Within transition-state theory with Eckart tunneling on ωB97M-V//ωB97X-D3(BJ), the bimolecular gas-phase exchange BBr3 + Al(C2H5)3 → BBr2CH2CH3 + Al(C2H5)2Br (remark: not checked against measurements; overstated, as the saddle lies below the reactants) is found to have a base-10 logarithm of the limiting high-pressure rate constant k∞ in cm³ molecule⁻¹ s⁻¹ at 100 °C of -15.7, a base-10 logarithm of the limiting high-pressure rate constant k∞ in cm³ molecule⁻¹ s⁻¹ at 200 °C of -15.7, a base-10 logarithm of the limiting high-pressure rate constant k∞ in cm³ molecule⁻¹ s⁻¹ at 300 °C of -15.7 and a base-10 logarithm of the limiting high-pressure rate constant k∞ in cm³ molecule⁻¹ s⁻¹ at 400 °C of -15.6.

Within transition-state theory with Eckart tunneling on ωB97M-V//ωB97X-D3(BJ), the homogeneous gas reaction in which Rh(CH2CHCH2)(CO)2 oxidatively adds HBr to afford RhH(CH2CHCH2)Br(CO)2 (remark: this method missed its lab check on rates; may be far slower at low pressure) is found to have a base-10 logarithm of the limiting high-pressure rate constant k∞ in cm³ molecule⁻¹ s⁻¹ at 100 °C of -20.1, a base-10 logarithm of the limiting high-pressure rate constant k∞ in cm³ molecule⁻¹ s⁻¹ at 200 °C of -18.7, a base-10 logarithm of the limiting high-pressure rate constant k∞ in cm³ molecule⁻¹ s⁻¹ at 300 °C of -17.7 and a base-10 logarithm of the limiting high-pressure rate constant k∞ in cm³ molecule⁻¹ s⁻¹ at 400 °C of -17.1.

the homogeneous gas reaction in which RhCl(CO)2 oxidatively adds GeH4 to afford RhH(GeH3)Cl(CO)2 was studied in transition-state theory with Eckart tunneling on CCSD(T)//ωB97X-D3(BJ) (remark: the same calculation in ωB97M-V missed its lab check on rates; in ωB97M-V at 300 °C it's limited by collisions, so only an upper bound; overstated, as the saddle lies below the reactants; may be far slower at low pressure; its basis overbinds saddles with such heavy atoms, so the barrier is probably too low), where its base-10 logarithm of the limiting high-pressure rate constant k∞ in cm³ molecule⁻¹ s⁻¹ at 100 °C equals -9.5, its base-10 logarithm of the limiting high-pressure rate constant k∞ in cm³ molecule⁻¹ s⁻¹ at 200 °C equals -9.5, its base-10 logarithm of the limiting high-pressure rate constant k∞ in cm³ molecule⁻¹ s⁻¹ at 300 °C equals -9.4 and its base-10 logarithm of the limiting high-pressure rate constant k∞ in cm³ molecule⁻¹ s⁻¹ at 400 °C equals -9.4.

Within transition-state theory with Eckart tunneling on r²SCAN-D4//ωB97X-D3(BJ), the gas-phase reaction Pt(acac)2 + Cl → Pt(CH3C(O)CHC(CH2)O)(acac) + HCl (acac: acetylacetonate) (remark: not checked against measurements) is found to have a base-10 logarithm of the limiting high-pressure rate constant k∞ in cm³ molecule⁻¹ s⁻¹ at 100 °C of -9.4, a base-10 logarithm of the limiting high-pressure rate constant k∞ in cm³ molecule⁻¹ s⁻¹ at 200 °C of -9.4, a base-10 logarithm of the limiting high-pressure rate constant k∞ in cm³ molecule⁻¹ s⁻¹ at 300 °C of -9.3 and a base-10 logarithm of the limiting high-pressure rate constant k∞ in cm³ molecule⁻¹ s⁻¹ at 400 °C of -9.3.

Within transition-state theory with Eckart tunneling on PW6B95-D3(BJ)//ωB97X-D3(BJ), the gas-phase protolysis PtCl2(CO)2 + (CH3)2NNH2 → Pt(CH3N(CH3)NH)Cl(CO)2 + HCl (remark: the same calculation in ωB97M-V missed its lab check on rates) is found to have a base-10 logarithm of the limiting high-pressure rate constant k∞ in cm³ molecule⁻¹ s⁻¹ at 100 °C of -35.3, a base-10 logarithm of the limiting high-pressure rate constant k∞ in cm³ molecule⁻¹ s⁻¹ at 200 °C of -31.2, a base-10 logarithm of the limiting high-pressure rate constant k∞ in cm³ molecule⁻¹ s⁻¹ at 300 °C of -28.5 and a base-10 logarithm of the limiting high-pressure rate constant k∞ in cm³ molecule⁻¹ s⁻¹ at 400 °C of -26.6.

the gas-phase protolysis W((CH3)3CN)2(N(CH3)2)2 + HCOOH → W((CH3)3CN)2(N(CH3)2)(HCOO) + HN(CH3)2 was studied in transition-state theory with Eckart tunneling on ωB97M-V//ωB97X-D3(BJ) (remark: this method missed its lab check on rates; a lower saddle may exist; overstated, as the saddle lies below the reactants), where its base-10 logarithm of the limiting high-pressure rate constant k∞ in cm³ molecule⁻¹ s⁻¹ at 100 °C equals -11.6, its base-10 logarithm of the limiting high-pressure rate constant k∞ in cm³ molecule⁻¹ s⁻¹ at 200 °C equals -12.5, its base-10 logarithm of the limiting high-pressure rate constant k∞ in cm³ molecule⁻¹ s⁻¹ at 300 °C equals -13.0 and its base-10 logarithm of the limiting high-pressure rate constant k∞ in cm³ molecule⁻¹ s⁻¹ at 400 °C equals -13.4.

Within transition-state theory with Eckart tunneling on PBE0-D3(BJ)//ωB97X-D3(BJ), the bimolecular gas-phase exchange Sn(CH3)2Cl2 + Al(CH3)3 → Sn(CH3)3Cl + Al(CH3)2Cl (remark: not checked against measurements; overstated, as the saddle lies below the reactants) is found to have a base-10 logarithm of the limiting high-pressure rate constant k∞ in cm³ molecule⁻¹ s⁻¹ at 100 °C of -16.6, a base-10 logarithm of the limiting high-pressure rate constant k∞ in cm³ molecule⁻¹ s⁻¹ at 200 °C of -16.3, a base-10 logarithm of the limiting high-pressure rate constant k∞ in cm³ molecule⁻¹ s⁻¹ at 300 °C of -16.1 and a base-10 logarithm of the limiting high-pressure rate constant k∞ in cm³ molecule⁻¹ s⁻¹ at 400 °C of -15.9.

the gas-phase abstraction Cu(P(CH3)3)(acac) + O → Cu(CH3C(O)CHC(CH2)O)(P(CH3)3) + OH (acac: acetylacetonate) was studied in transition-state theory with Eckart tunneling on ωB97M-V//ωB97X-D3(BJ) (remark: not checked against measurements; overstated, as the saddle lies below the reactants; the pair may be trapped as a complex), where its base-10 logarithm of the limiting high-pressure rate constant k∞ in cm³ molecule⁻¹ s⁻¹ at 100 °C equals -9.6, its base-10 logarithm of the limiting high-pressure rate constant k∞ in cm³ molecule⁻¹ s⁻¹ at 200 °C equals -10.2, its base-10 logarithm of the limiting high-pressure rate constant k∞ in cm³ molecule⁻¹ s⁻¹ at 300 °C equals -10.7 and its base-10 logarithm of the limiting high-pressure rate constant k∞ in cm³ molecule⁻¹ s⁻¹ at 400 °C equals -11.0.

Within transition-state theory with Eckart tunneling on ωB97M-V//ωB97X-D3(BJ), the gas-phase formation of Rh(CH3CH2O)F5 and HF from RhF6 and CH3CH2OH by protonolysis (remark: this method missed its lab check on rates; in ωB97M-V at 300 °C it's limited by collisions, so only an upper bound; needs a change of spin, so may be far slower; overstated, as the saddle lies below the reactants) is found to have a base-10 logarithm of the bimolecular rate constant in cm³/(molecule·s) at 100 °C for the quartet pathway in the high-pressure limit of -9.4, a base-10 logarithm of the bimolecular rate constant in cm³/(molecule·s) at 200 °C for the quartet pathway in the high-pressure limit of -9.4, a base-10 logarithm of the bimolecular rate constant in cm³/(molecule·s) at 300 °C for the quartet pathway in the high-pressure limit of -9.4 and a base-10 logarithm of the bimolecular rate constant in cm³/(molecule·s) at 400 °C for the quartet pathway in the high-pressure limit of -9.3.

the gas-phase reaction CoCp(CO)2 + SiH(OSiH3)3 → CoH(CO)2 + Si(OSiH3)3(cyclo[CHCHCHCHCH]) (second reactant: a molecular model of a hydride; surface modeled: silica) was studied in transition-state theory with Eckart tunneling on PBE0-D3(BJ)//ωB97X-D3(BJ) (remark: not checked against measurements; needs a change of spin, so may be far slower; another path, which needs no crossing of spins, may set the rate), where its log10 of the triplet-channel high-pressure limiting rate coefficient in cm³ molecule⁻¹ s⁻¹ at 100 °C equals -33.5, its log10 of the triplet-channel high-pressure limiting rate coefficient in cm³ molecule⁻¹ s⁻¹ at 200 °C equals -29.7, its log10 of the triplet-channel high-pressure limiting rate coefficient in cm³ molecule⁻¹ s⁻¹ at 300 °C equals -27.1 and its log10 of the triplet-channel high-pressure limiting rate coefficient in cm³ molecule⁻¹ s⁻¹ at 400 °C equals -25.3.

Within transition-state theory with Eckart tunneling on PW6B95-D3(BJ)//ωB97X-D3(BJ), the gas-phase formation of Hf(CH3S)I3 and HI from HfI4 and CH3SH by protonolysis (remark: the same calculation in ωB97M-V missed its lab check on rates) is found to have a base-10 logarithm of the limiting high-pressure rate constant k∞ in cm³ molecule⁻¹ s⁻¹ at 100 °C of -21.8, a base-10 logarithm of the limiting high-pressure rate constant k∞ in cm³ molecule⁻¹ s⁻¹ at 200 °C of -20.1, a base-10 logarithm of the limiting high-pressure rate constant k∞ in cm³ molecule⁻¹ s⁻¹ at 300 °C of -18.9 and a base-10 logarithm of the limiting high-pressure rate constant k∞ in cm³ molecule⁻¹ s⁻¹ at 400 °C of -18.1.

the homogeneous gas reaction in which Ni(CO)3 oxidatively adds H2S to afford NiH(SH)(CO)3 was studied in transition-state theory with Eckart tunneling on CCSD(T)//ωB97X-D3(BJ) (remark: the same calculation in ωB97M-V missed its lab check on rates; a large T1 diagnostic; may be far slower at low pressure; its basis overbinds saddles with such heavy atoms, so the barrier is probably too low), where its base-10 logarithm of the limiting high-pressure rate constant k∞ in cm³ molecule⁻¹ s⁻¹ at 100 °C equals -24.7, its base-10 logarithm of the limiting high-pressure rate constant k∞ in cm³ molecule⁻¹ s⁻¹ at 200 °C equals -22.2, its base-10 logarithm of the limiting high-pressure rate constant k∞ in cm³ molecule⁻¹ s⁻¹ at 300 °C equals -20.6 and its base-10 logarithm of the limiting high-pressure rate constant k∞ in cm³ molecule⁻¹ s⁻¹ at 400 °C equals -19.4.

the bimolecular gas-phase exchange SiCl3CH2CH3 + Zn(C2H5)2 → SiCl2(CH2CH3)2 + Zn(C2H5)Cl was studied in transition-state theory with Eckart tunneling on PW6B95-D3(BJ)//ωB97X-D3(BJ) (remark: not checked against measurements), where its base-10 logarithm of the limiting high-pressure rate constant k∞ in cm³ molecule⁻¹ s⁻¹ at 100 °C equals -28.4, its base-10 logarithm of the limiting high-pressure rate constant k∞ in cm³ molecule⁻¹ s⁻¹ at 200 °C equals -25.9, its base-10 logarithm of the limiting high-pressure rate constant k∞ in cm³ molecule⁻¹ s⁻¹ at 300 °C equals -24.2 and its base-10 logarithm of the limiting high-pressure rate constant k∞ in cm³ molecule⁻¹ s⁻¹ at 400 °C equals -23.0.

Within transition-state theory with Eckart tunneling on PW6B95-D3(BJ)//ωB97X-D3(BJ), the gas-phase reaction Si(OCH3)3(CH2CH2CH3) + cyclo[NHSiH2NHSiH2] → Si(OCH3)2(CH2CH2CH3)(NHSiH2NHSiH2OCH3) (second reactant: a molecular model of a silazane ring of two Si; surface modeled: silicon nitride) (remark: not checked against measurements; a structure keeps a stray imaginary mode; a lower saddle may exist) is found to have a base-10 logarithm of the limiting high-pressure rate constant k∞ in cm³ molecule⁻¹ s⁻¹ at 100 °C of -19.9, a base-10 logarithm of the limiting high-pressure rate constant k∞ in cm³ molecule⁻¹ s⁻¹ at 200 °C of -19.4, a base-10 logarithm of the limiting high-pressure rate constant k∞ in cm³ molecule⁻¹ s⁻¹ at 300 °C of -19.0 and a base-10 logarithm of the limiting high-pressure rate constant k∞ in cm³ molecule⁻¹ s⁻¹ at 400 °C of -18.7.

Within transition-state theory with Eckart tunneling on PBE0-D3(BJ)//ωB97X-D3(BJ), ZrF4 + HN(CH3)2 → Zr(N(CH3)2)F3 + HF (protonolysis, gas phase) (remark: the same calculation in ωB97M-V missed its lab check on rates) is found to have a base-10 logarithm of the limiting high-pressure rate constant k∞ in cm³ molecule⁻¹ s⁻¹ at 100 °C of -23.9, a base-10 logarithm of the limiting high-pressure rate constant k∞ in cm³ molecule⁻¹ s⁻¹ at 200 °C of -21.5, a base-10 logarithm of the limiting high-pressure rate constant k∞ in cm³ molecule⁻¹ s⁻¹ at 300 °C of -20.0 and a base-10 logarithm of the limiting high-pressure rate constant k∞ in cm³ molecule⁻¹ s⁻¹ at 400 °C of -18.9.

Within transition-state theory with Eckart tunneling on ωB97M-V//ωB97X-D3(BJ), the gas-phase formation of SiCl2I2 and H2 from SiHCl2I and HI by protonolysis (remark: this method missed its lab check on rates) is found to have a base-10 logarithm of the limiting high-pressure rate constant k∞ in cm³ molecule⁻¹ s⁻¹ at 100 °C of -39.5, a base-10 logarithm of the limiting high-pressure rate constant k∞ in cm³ molecule⁻¹ s⁻¹ at 200 °C of -34.0, a base-10 logarithm of the limiting high-pressure rate constant k∞ in cm³ molecule⁻¹ s⁻¹ at 300 °C of -30.4 and a base-10 logarithm of the limiting high-pressure rate constant k∞ in cm³ molecule⁻¹ s⁻¹ at 400 °C of -27.8.